Calculated properties

Calculations on NiTaTiGe₅ in P4/mmm with HSE12 yield a mean atomic volume of 15 Å³ per atom.